DFT results

Crystal & Theory & Remark & Highest optical phonon frequency at Γ [1/cm] \\
\hline
tetragonal scheelite KO$_4$I & DFT (PBE) & without LO-TO splitting & 809 \\